DFT results

crystal  case  theory  remark  core-level O 1s binding-energy shift (relative to its element's mean in the defect-free film) [eV]
a-InGaZnO4  O atom (neighbours Ga at 1.94 Å (which has 6 O), Ga at 1.96 Å (5 O), Ga at 1.97 Å (5 O), Zn at 2.25 Å (4 O); 3.95 Å from the defect) at interstitial H (charge -1; as H on metal; nearest metals Ga at 1.7 Å, Zn at 1.7 Å, Ga at 3.0 Å, In at 3.3 Å and Ga at 3.4 Å)  HSE06 ΔSCF on r2SCAN geometries  not checked against measurements; a learned potential made the glass; the structure isn't a minimum in HSE06; usually not the lowest form at this charge; without the cell's charged background, about 0.2 eV higher per unit of positive charge  0.00